Task: estimate the LDA result for Sr2AsCl (space group R-3m, no. 166).
Answer: computed minimum vertical band gap 1.128 eV